formula & case & method & remark & n$_s$(defect) − n$_s$(no defect) within the same atom's sphere \\
\hline
amorphous phase of InGaZnO$_4$ (270 K/ps quench) & In atom (with a share of the trapped electrons; neighbours O at 2.05, 2.13 and 2.18 Å; nearest metal In at 2.80 Å; 4.16 Å from the defect) at an O vacancy holding one H (charge -1; as H on metal; the missing O was bonded to 2 In and 2 Ga; nearest metals Ga at 1.8 Å, Ga at 2.3 Å, In at 2.5 Å, Zn at 3.4 Å and In at 3.5 Å) & r2SCAN & a learned potential made the glass; the structure isn't a minimum in HSE06; it may ionize in a larger cell; metals trap two of the electrons, and in HSE06 such forms are almost never as stable as charge +1; includes a lasting rearrangement of the glass & 0.20 \\